Computed values

- SnI2 (space group C2/m, no. 12), free holes: HSE06 + SOC thermopower S with 1e+18 carriers/cm³ at 600 K 619 uV/K, thermopower S with 1e+19 carriers/cm³ at 600 K 422 uV/K, thermopower S with 1e+20 carriers/cm³ at 600 K 235 uV/K, thermopower S with 1e+21 carriers/cm³ at 600 K 83 uV/K